[CH3][N]1[Si]2[N]([CH3])[C]12[CH3] adsorbed on Ru(10-11) by r2SCAN+rVV10//rev-vdW-DF2 (remark: the same calculation in rev-vdW-DF2 missed its lab check; a bond is so stretched that an adsorbate may be little more than its pieces) → formation energy relative to CH₄(g), NH₃(g), SiH₄(g) and H₂(g) 1.31 eV